Calculated properties

## α-cristobalite SiO2(101) with 4.9 single silanols per nm², band of the Si-O stretch of OH bonded to Hf and Si (one mode per cell) at the reacting site after the step O-H* + HfCl4 → O-HfCl3* + HCl, 1.6 nm² cell
rev-vdW-DF2 results
remark: such values missed their lab check in r2SCAN+rVV10; the product may have lower forms; less sure, as it couples to atoms that were held
ω<sub>harm</sub>: 799 1/cm